| formula | symmetry | system | theory | remark | result | measured |
|---|---|---|---|---|---|---|
| InN3Sc2 | Immm, no. 71 | - | PBEsol | - | ΔE_f -1.30 eV per atom | - |
| β-lanthanum metal | - | - | r²SCAN | - | compression modulus 23 GPa | bulk modulus 24.8 GPa (fcc) |
| Al3Ga5S2Se6 | P3m1, no. 156 | - | LDA | doubtful: it includes the strain energy of another functional's geometry | ΔE_f -0.63 eV per atom | - |
| HgZn4S5 | R3m | +2.4% shear strain between [0001] and [11-20] | PBEsol | - | mean nearest-neighbour (NN) spacing 2.336 Å; distance from sulfur to the closest atom in its first coordination shell 2.304 Å; distance from sulfur to the furthest atom in its first coordination sphere 2.503 Å | - |
| SrAg2O2 | I41/amd | - | PBEsol | doubtful: the cell is unstable against strain in DFT | C11 92.76 GPa; C12 37.98 GPa; C13 73.98 GPa; C33 222.6 GPa; C44 -77.71 GPa | - |
| HfZrSe4 | P21/m | - | SevenNet-l3i5 (machine-learned potential) | - | Hill-averaged shear modulus G_H 25.74 GPa; E_Hill 68.23 GPa; ν_H 0.325; longitudinal acoustic velocity (polycrystalline average) 3.786 km/s; speed of sound (shear waves, polycrystal) 1.927 km/s; Θ_D (elastic) 224.8 K | - |
| CoAl3 | Pm-3m | -2.4% uniaxial strain along [111] | PBEsol | - | average volume per atom 13.2 Å3/atom | - |
| indium(II) telluride (InTe) | - | 2D sheet, isotropic in-plane strain of +2% | HSE06 | - | computed minimum direct band gap 1.679 eV | - |
| bismuth antimonide (BiSb) | R3m, no. 160 | +3% axial strain in the [0001] direction | PBEsol | - | strain energy per atom 2.802 meV/atom; stress along the uniaxial loading direction (positive for tension) 0.848 GPa | - |
| CGe4Si3 | P3m1, no. 156 | - | PBEsol | - | DOS near E_F (about ±0.2 eV) 0.074 states/eV per atom | - |
| CdHg5S3Te3 | P3m1, no. 156 | - | Stillinger-Weber (force field) | - | C44 17.13 GPa; ν_H 0.346; longitudinal acoustic velocity (polycrystalline average) 3.134 km/s; speed of sound (shear waves, polycrystal) 1.521 km/s; Θ_D (elastic) 165.5 K | - |
| chalcopyrite MgSiP2 | I-42d | - | PBE | without LO-TO splitting | highest phonon wavenumber at q = 0 (without LO–TO splitting) 465 cm-1 | - |
| zirconium titanate (ZrTiO4) | P21/m, no. 11 | under 15 GPa pressure | PBE | - | electron effective mass 1.81 m₀ | - |
| GeO8PbSi2 | Pm, no. 6 | - | PET-OMAD-S+D3(BJ) (machine-learned potential) | - | Hill-averaged shear modulus G_H 125.8 GPa; E_Hill 316.9 GPa | - |
| GeO8Ti2Zr | I-4m2, no. 119 | - | PBE | - | directionally averaged hole effective mass (harmonic mean) 1.765 m₀ | - |
| TiSn2Se6 | R-3 | -0.5% biaxial strain in the (0001) plane | vdW-DF2 | - | DOS near E_F (about ±0.2 eV) 0.642 states/eV per atom; strain energy per atom 0.232 meV/atom; avg. in-plane stress (+ = tension) -0.350 GPa | - |
| GaMgMn2Ni4 | R-3m, no. 166 | - | PBEsol | - | DOS near E_F (about ±0.2 eV) 0.709 states/eV per atom; spin polarisation of the electronic states near the Fermi level -35.20 %; largest on-site spin moment 3.321 μB | - |
| CSnTeZn | I212121, no. 24 | - | WC | doubtful: it includes the strain energy of another functional's geometry | ΔE_f 0.52 eV per atom | - |
| InSbSeTe2 | R3m, no. 160 | +1.5% axial strain in the [1-100] direction | PET-OMat-S+D3(BJ) (machine-learned potential) | - | average volume per atom 28.9 Å3/atom | - |
| AlB2N3 | R-3c, no. 167 | - | rev-vdW-DF2 | without LO-TO splitting | highest phonon wavenumber at q = 0 (without LO–TO splitting) 1181 cm-1 | - |
| Cu4InGa3O8 | P-3m1 | +1% biaxial strain in the (10-10) plane | optB88-vdW | - | electron effective mass 0.47 m₀ | - |
| Ag8KLuSb4 | C2/m, no. 12 | - | PET-OMAD-S (machine-learned potential) | - | ΔE_f -0.15 eV per atom | - |
| Mg5Mn12Ga12 | I-43m | - | PBE | - | computed lowest unoccupied minus highest occupied band energy on the Brillouin-zone sampling grid (can exceed the band gap, 0 if smaller than 0.1 eV) 0.00 eV | - |
| HfS4Se2Sn2 | - | 2D sheet, isotropic in-plane strain of +2.4% | PBEsol | - | computed minimum direct band gap 1.017 eV | - |
| CeOS | F-43m, no. 216 | - | PBE+D3(BJ) | - | computed energy gap 1.11 eV | - |
| Na2Co2C3O9 | Amm2 | - | PBE+U | - | average volume per atom 13.5 Å3/atom | - |
| BiGaSn2Y2 | Amm2, no. 38 | - | PET-OMAD-S (machine-learned potential) | - | compression modulus 61 GPa | - |
| BN2Sc | P-6m2, no. 187 | - | r²SCAN+rVV10 | - | DOS near E_F (about ±0.4 eV) 0.249 states/eV per atom | - |
| Al2PSb | R3m, no. 160 | -1% (0001) biaxial strain | PBE | - | wavenumber of the lowest-lying optical phonon at the Brillouin zone centre (negative if imaginary) 73.66 cm-1 | - |
| Cu3TaTi2 | P3m1, no. 156 | under 15 GPa pressure | rSCAN | - | DOS near E_F (about ±0.2 eV) 0.884 states/eV per atom | - |
| NiCu2 | I4/mmm | - | LAK | - | avg. Fermi velocity v_F 5.346 10⁵ m/s | - |
| aluminium phosphide (AlP) | Pa-3, no. 205 | - | MACE-MPA-0 (machine-learned potential) | - | average volume per atom 19.3 Å3/atom | - |